DFT results

With RPBE on r²SCAN geometries, we obtain for vacancy-assisted Pd migration in tetragonal Nb4N3 (I4/mmm) (on the Nb sublattice, in a pair with one Nb vacancy) (remark: the same calculation in r2SCAN missed its lab check) an E_a for diffusion at constant c_v of 2.96 eV.
Calculations on vacancy-assisted Ag migration in cubic OsAl (Pm-3m) (on the Os sublattice, in a pair with one Os vacancy) with RPBE on r²SCAN geometries (remark: the same calculation in r2SCAN missed its lab check; an upper bound) yield an E_a for diffusion at constant c_v of 2.63 eV.
With optB86b-vdW on r²SCAN geometries, we obtain for vacancy-assisted Y migration in tetragonal iridium oxide (P4_2/mnm) (on the Ir sublattice, in a pair with one Ir vacancy) (remark: the same calculation in r2SCAN missed its lab check; a structure wasn't relaxed in its final electronic state) an E_a for diffusion at constant c_v of 4.13 eV.
With RPBE on r²SCAN geometries, we obtain for vacancy-assisted K migration in hexagonal molybdenum monocarbide (P-6m2) (on the Mo sublattice, in a pair with one Mo vacancy) (remark: the same calculation in r2SCAN missed its lab check) an E_a for diffusion at constant c_v of 1.31 eV.